First-principles data

## bare W(110), band of the skeletal bend at CH bonded to two C and Ru (the lower in wavenumber of 2 such; 2 modes per cell) at the reacting site after the step RuCp2 → Ru(C5H5)* + C5H5*, 1.1 nm² cell
DFT-PBEsol results
remark: such values missed their lab check in r2SCAN+rVV10; the product may have lower forms
ω_harm (intensity-weighted mean): 569 cm-1

## a-InGaO (In:Ga = 1:5), Ga atom (bonded to 5 O; 2.50 Å from the defect) at interstitial H (charge -1; as a hydroxyl; nearest metals Ga at 2.5 Å, Ga at 2.5 Å, Ga at 2.6 Å, Ga at 2.6 Å and Ga at 3.0 Å)
LAK on r²SCAN geometries results
remark: such values missed their lab check; a learned potential made the glass; metals trap two of the electrons, and in HSE06 such forms are almost never as stable as charge +1
NQCC C_Q for Ga-71: 19.2 MHz

## freestanding ZrO₂ membrane with (001) faces and 6 cation layers, derived from the monoclinic P21/c polymorph, 2×1 cell, bare faces, 1 calcium in place of zirconium and 1 oxygen vacancy per 54 Å² cell, dopants in the middle layers
r²SCAN+rVV10 results
remark: not checked against measurements; the doped film is only metastable; the k-mesh can miss a band edge
higher of the two faces' vacuum levels minus the valence band edge energy: 8.14 eV
ionisation potential referenced to the lower of the two faces' vacuum levels: 7.70 eV
electron affinity E_ea of the termination with the higher vacuum energy: 4.30 eV
χ (surface with lower E_vac): 3.86 eV
theoretical band gap (counting any surface states): 3.84 eV

## InP (space group F-43m), interstitial copper at the 90° Shockley partial with an indium core, Burgers vector 1/6⟨112⟩, line along ⟨110⟩, glide plane (111), core structure: glide set, with the double-period reconstruction, one defect per 16.7 Å of line
HSE06 on r²SCAN geometries results
remark: not checked against measurements
ground-state charge of the core-segregated defect, Fermi level 64% of the gap above the valence band edge: 1 e
equilibrium charge state q in the bulk for E_F = E_VBM + 64% of E_g: 1 e

## amorphous In2O3, O atom (of a hydroxyl; neighbours In at 2.35 Å (which has 7 O), In at 2.43 Å (5 O), In at 2.46 Å (5 O); H at 0.969 Å; 0.97 Å from the defect) at interstitial H (charge -1; as a hydroxyl; nearest metals In at 2.6 Å, In at 2.7 Å, In at 2.8 Å, In at 2.8 Å and In at 2.9 Å)
LAK on r²SCAN geometries results
remark: such values missed their lab check; a learned potential made the glass; metals trap two of the electrons, and in HSE06 such forms are almost never as stable as charge +1; includes a lasting rearrangement of the glass
¹⁷O NMR quadrupolar coupling parameter C_Q: -7.19 MHz
EFG asymmetry parameter η: 0.23

## Sn-doped polar orthorhombic ZrO₂ (Pca2₁) with Sn on 6.25% of cation sites, (111) epitaxial film, +2% biaxial strain, alloy modeled by one Zr₃₀Sn₂O₆₄ SQS
DFT-PBEsol results
remark: not checked against measurements
orientationally averaged static dielectric constant, clamped cell: 28.7
κ along the surface normal of the film (static, fixed strain): 27.3
mean high-frequency relative permittivity: 5.47
low-frequency dielectric constant along [100], the long axis, at constant strain: 22.3
static dielectric constant along b at fixed strain: 31.2
ε_c at fixed strain (static, polar axis): 32.5

## CHC(O)CCO/Ir(100) adsorption system
rev-vdW-DF2 results
shortest C–Ir bond length between adsorbate and surface: 2.04 angstrom
d_C–H of the adsorbed species: 1.10 angstrom
longest C-C bond length in the adsorbate: 1.52 angstrom
d_max(C-O) within the adsorbate: 1.21 angstrom

## H₂ on aluminum-terminated γ-TiAl(110) with a pre-existing nitrogen coverage of 13.9 atoms per nm², surface cell area 1.37 nm²
rev-vdW-DF2 results
remark: the surface itself rearranges; the layer rearranges into a lower form than its reference; an adsorbed state may be short-lived; the layer has a lower arrangement that the search missed; may include a further rebuilding of the surface
change in work function due to adsorption: -0.07 eV
top harmonic vibrational frequency of the adsorbed species: 3779 cm-1